DFT results

[r²SCAN on HSE06 geometries] zinc oxide (ZnO), (Ag_{Zn} + N_{O}) complex, charge +1, spin 1/2, about Cs symmetry, nucleus: Zn with 4 O at 1.92 to 2.10 Å, 2.83 Å from the atom with the most spin, mean of 2 alike (remark: this charge is never the stable one; the ground state is unsure; the isotropic part lacks core polarization): a_iso(⁶⁷Zn) = 12.5 MHz, b(⁶⁷Zn) (hyperfine convention A∥ = a + 2b) = 2.18 MHz